DFT results

Compound & Case & Functional & Remark & Distance from B to Al (the nearest Al) [Å] & Stretching force constant between B and Al (the nearest Al) [eV/Å²] & Distance from B to Al (the 2nd nearest Al) [Å] & Stretching force constant between B and Al (the 2nd nearest Al) [eV/Å²] & Distance from B to Al (the 3rd to 4th nearest Al) [Å] & Stretching force constant between B and Al (the 3rd to 4th nearest Al) [eV/Å²] \\
\hline
zinc-blende aluminum phosphide & B$_\text{P}$ defect, neutral, 2 unpaired electrons & PBEsol & rough, as its electronic state depends on the k-points & 2.14 & 7.0 & 2.15 & 4.9 & 2.19 & 4.1 \\